First-principles data

GaAgSe2O8 (space group C2/m, No. 12), neutral V_Ga, 48-site supercell by r2SCAN => total spin moment ms of the cell 3 μB, largest single-site spin moment (m_max) 0.444 μB